Simulation summary

Within DFT-LDA, AlSe2 (P-3m1) (remark: doubtful: it includes the strain energy of another functional's geometry) is found to have an energy relative to the P1 phase of 24.00 meV/atom.